{"compound": "Au", "space_group": "Im-3m", "system": "(111) surface, 16.2 Å film", "method": "PBE+D3(BJ)", "remark": "doubtful: it includes the strain energy of another functional's geometry", "specific surface energy [J/m^2]": 1.54, "observed": "Au (Fm-3m): mean surface energy 1.41 J/m² (at melting point, in vacuum, zero creep)"}